compound  symmetry  case  method  remark  force constant k of the Au–Ge stretch (4 nearest Ge atoms) [eV/Å²]
diamond-cubic Ge  Fd-3m  gold at a substitutional site (AuGe), charge state -1  HSE06  rough, as its electronic state depends on the k-points; the force constants are rough  6.6